According to r²SCAN, RuIrF6 (space group P312) has a main component V_zz of the EFG tensor at Ru of 17.7 ×10²¹ V/m², a η of the EFG at Ru of 0.00, an absolute value of the nuclear quadrupole coupling constant of ruthenium of 196 MHz, a highest nuclear quadrupole resonance frequency of ruthenium of 58.9 MHz, a main component V_zz of the EFG tensor at F of 17.1 ×10²¹ V/m² and a η of the EFG at F of 0.44.